At the PBEsol level, alpha-molybdenum monoboride (remark: not checked against measurements) shows an electron-phonon coupling constant λ of 0.383, a transport electron-phonon coupling constant λ_tr (along a) of 0.414, a transport electron-phonon coupling constant λ_tr (along c) of 0.371 and a logarithmic average phonon energy ω_log of 31.9 meV.